formula  symmetry  system  experiment  functional  heat of formation [eV per atom]
ScPd4In3  No. 123  ISPIN = 1  -  PBE  -0.7
KAlH3  No. 166  -  -  r2SCAN  -0.2
GdSbO4  No. 88  -  -  r2SCAN+rVV10  -2.6
Cs2NaCrF5  I4/mmm  -  -  r2SCAN+U+rVV10  -2.9
CuInO(AsO4)  No. 15  -  -  r2SCAN  -1.3
PtZrSe2S2  No. 166  -  -  r2SCAN+rVV10  -1.1
NaCrBrCl2  No. 9  -  -  r2SCAN+rVV10  -1.5
Hg3CdS4  No. 152  -  -  r2SCAN  -0.3
Si2H4O(OH)Cl  No. 4  -  -  r2SCAN+rVV10  -1.0
KBiPd2O4  No. 123  -  -  HSE06  -0.8
Fr4Sb2S5  P2/c  -  -  r2SCAN+rVV10  -1.0
NaBaF3  No. 221  -  -  PBE  -3.3
ZrTeI  No. 166  -  -  r2SCAN+rVV10  -1.0
LaIrPtSnGe  No. 129  -  -  PBE  -0.9
dhcp FeH  -  -  -  r2SCAN  0.1
Cs3Sn2HO3  No. 164  -  -  vdW-DF3-opt2  -1.2
KCuSe  No. 62  -  -  PBE  -0.7
ScTiAs2  No. 166  -  -  r2SCAN  -1.3
LiEuZn3O5  No. 160  -  -  r2SCAN  -2.0
K2NiO3  No. 74  -  -  r2SCAN+U  -1.2
rock salt ScS  No. 225  -  formation enthalpy = -413 kJ/mol (NaCl type, 298 K)  r2SCAN  -2.1
GdMn2  No. 63  -  -  r2SCAN  0.0
NaLi2Bi  No. 194  -  -  PBE  -0.4
Mn2Rh3Sb  No. 164  -  -  r2SCAN+rVV10  -0.5
Cs3PdPb5Te  P21/m  -  -  r2SCAN+rVV10  -0.5
post-spinel NaMn2O4  -  -  -  r2SCAN  -2.1
RbAuSe3  No. 15  -  -  r2SCAN  -0.5
Na2LiSn  No. 216  -  -  r2SCAN  -0.2
Dy3Pt5Al  No. 189  -  -  PBE  -1.2
SrBiO2I  No. 107  -  -  r2SCAN+rVV10  -2.0
TiMnAs  No. 189  -  -  r2SCAN  -0.7
FeMoBr2Cl4  No. 15  -  -  r2SCAN+U+rVV10  -1.0